Q: What does r2SCAN+rVV10 give for a C atom (in C7H20NSi, which has no bond to the surface; bonded to 3 H and C; one of 2 alike) of reacted SiMe3(NEt2) (turned into C7H20NSi (with H from the slab, with no bond to the surface)) on amorphous SiO2 with 4.1 OH groups/nm² (adsorbed at a surface density of 0.69 × 10¹⁴ per cm²) (remark: one small patch, and a learned potential made the glass; the surface is metastable, as it has a lower form; other products may be lower)?
A: The bond length C-H is 1.09 Å, the bond length C-C is 1.52 Å and the height above the adsorbate-free surface's top heavy atom is 2.4 Å.

Task: estimate the r2SCAN+rVV10 result for a C atom (bonded to H and 2 C; one of 3 alike) of intact adsorbed pyridine on amorphous HfO2 with 6.7 OH groups/nm² (adsorbed at a surface density of 0.84 × 10¹⁴ per cm²) (remark: one small patch, and a learned potential made the glass).
Answer: bond length C-H 1.08 Å, bond length C-C 1.39 Å and height above the adsorbate-free surface's top heavy atom -0.4 Å